Na2PtH4 in I4/mmm (-3% biaxial strain in the (100) plane) was studied in DFT (PBE) (remark: doubtful), where its directionally averaged hole effective mass (harmonic mean) equals 1.996 m0. the cadmium zinc sulfide CdZnS2 in P3m1, no. 156 (+3% biaxial strain in (0001), no Poisson relaxation) was studied in PBE+U, where its directionally averaged hole effective mass (harmonic mean) equals 0.430 m0. Within DFT (PBE), cubic potassium hexachlorotellurate is found to have a directionally averaged hole effective mass (harmonic mean) of 1.775 m0. Within DFT (PBEsol), the lithium indium hafnium oxide LiInHf2O6 in Pmm2, no. 25 (remark: doubtful) is found to have a directionally averaged hole effective mass (harmonic mean) of 3.711 m0. In4SSe3 in P-6m2, no. 187 was studied in PBE+D3(BJ), where its directionally averaged hole effective mass (harmonic mean) equals 0.131 m0 and its configurational energy relative to the ordered P3m1 structure containing 17% unlike pairs equals -0.068 meV/atom. Within LAK, the magnesium scandium hafnium oxide MgSc2HfO6 in Imm2, no. 44 (remark: doubtful) is found to have a directionally averaged hole effective mass (harmonic mean) of 1.480 m0. the lead zirconium tin oxide Pb2ZrSnO6 in P4mm, no. 99 was studied in DFT (PBE), where its directionally averaged hole effective mass (harmonic mean) equals 0.684 m0. Within DFT (PBEsol), the tungsten molybdenum oxide WMo3O12 in Pm, no. 6 is found to have a directionally averaged hole effective mass (harmonic mean) of 1.747 m0. Within WC, marcasite FeS2 in Pnnm (remark: doubtful) is found to have a directionally averaged hole effective mass (harmonic mean) of 0.850 m0. Within DFT (PBEsol), Al3As4Ga5P4 in R3m, no. 160 ((10-10) in-plane biaxial strain of +2%) is found to have a directionally averaged hole effective mass (harmonic mean) of 0.178 m0, a strain energy Es of 8.049 meV/atom and a mean in-plane stress (negative in compression) of 3.018 GPa. ScAlO3 (scandium aluminate) in C2/c, no. 15 (P = 12 GPa) was studied in r2SCAN meta-GGA, where its directionally averaged hole effective mass (harmonic mean) equals 0.935 m0. Within RPBE, Be2Cd3SSe5Zn in P3m1, no. 156 is found to have a directionally averaged hole effective mass (harmonic mean) of 0.374 m0. h-boron nitride in P6_3/mmc, no. 194 was studied in GLLB-SC (remark: doubtful), where its directionally averaged hole effective mass (harmonic mean) equals 1.092 m0. F2LuSe2Y in R-3m, no. 166 ((0001) in-plane biaxial strain of -0.8%) was studied in DFT (PBE), where its directionally averaged hole effective mass (harmonic mean) equals 0.409 m0, its strain energy Es equals 1.289 meV/atom and its mean in-plane stress (negative in compression) equals -1.239 GPa. Within PBE+D3, 14H-silicon carbide in P3m1, no. 156 ((10-10) in-plane biaxial strain of +0.75%) is found to have a directionally averaged hole effective mass (harmonic mean) of 0.690 m0. When unstrained SiC (alpha, wurtzite, P63mc) is measured, the hole mass is 1 m_e (300 K). Within r2SCAN meta-GGA, O2Sc2Se in I4/mmm, no. 139 is found to have a directionally averaged hole effective mass (harmonic mean) of 0.494 m0. Mo3S6Te2W in Imm2, no. 44 was studied in optB86b-vdW, where its directionally averaged hole effective mass (harmonic mean) equals 2.857 m0. Within r2SCAN meta-GGA, MoS2Te2W in Cm, no. 8 ((100) in-plane biaxial strain of +1.5%) is found to have a directionally averaged hole effective mass (harmonic mean) of 1.130 m0. Ba2ScNbO6 in P4/mmm was studied in rev-vdW-DF2, where its directionally averaged hole effective mass (harmonic mean) equals 1.569 m0. InGa3N4 in P3m1 (-2.4% uniaxial strain along [0001]) was studied in DFT (PBE), where its directionally averaged hole effective mass (harmonic mean) equals 0.490 m0, its strain energy Es equals 6.844 meV/atom and its axial stress under uniaxial loading (tensile positive) equals -6.907 GPa. calcite calcium carbonate in R-3c, no. 167 ((0001) in-plane biaxial strain of -0.8%) was studied in DFT (PBEsol), where its directionally averaged hole effective mass (harmonic mean) equals 2.419 m0, its strain energy Es equals 0.780 meV/atom and its mean in-plane stress (negative in compression) equals -1.118 GPa. antifluorite potassium oxide in Fm-3m, no. 225 was studied in DFT (PBE) (remark: doubtful), where its directionally averaged hole effective mass (harmonic mean) equals 4.321 m0. the potassium bismuth zirconium oxide KBiZr2O6 in Fm-3m, no. 225 was studied in r2SCAN+SOC (remark: doubtful), where its directionally averaged hole effective mass (harmonic mean) equals 1.699 m0. Within DFT (PBEsol), ZrSiO4 (zirconium silicate) in P4/nbm, no. 125 is found to have a directionally averaged hole effective mass (harmonic mean) of 1.878 m0. Al4SSe3 in P3m1, no. 156 (keeping the Ga4Se3S lattice) was studied in r2SCAN+D3(BJ), where its directionally averaged hole effective mass (harmonic mean) equals 0.486 m0. Within r2SCAN meta-GGA, the lithium cadmium tin sulfide Li2CdSnS4 in Pmn2_1, no. 31 (+3% biaxial strain in (010), no Poisson relaxation) is found to have a directionally averaged hole effective mass (harmonic mean) of 0.763 m0, a strain energy Es of 11.51 meV/atom and a mean in-plane stress (negative in compression) of 2.674 GPa. ZrTiO4 (zirconium titanate) in Pc, no. 7 was studied in r2SCAN meta-GGA (remark: doubtful), where its directionally averaged hole effective mass (harmonic mean) equals 2.903 m0. the yttrium scandium indium nitride YScIn2N4 in Cm, no. 8 was studied in DFT-LDA, where its directionally averaged hole effective mass (harmonic mean) equals 0.541 m0. Ag2GeO6Rb2Si in C2, no. 5 was studied in PBE+D3(BJ), where its directionally averaged hole effective mass (harmonic mean) equals 1.166 m0. A sheet of Ga4SeS3 (+0.8% uniaxial strain in its plane, at right angles to a shortest lattice vector) was studied in DFT-LDA (remark: doubtful), where its directionally averaged hole effective mass (harmonic mean) equals 3.434 m0. Within DFT (PBE), AlBN2 in P3m1 is found to have a directionally averaged hole effective mass (harmonic mean) of 0.878 m0. A 2D slab of zirconium titanium sulfide Zr3TiS8 (keeping the HfZr3S8 lattice) was studied in r2SCAN meta-GGA, where its directionally averaged hole effective mass (harmonic mean) equals 0.263 m0.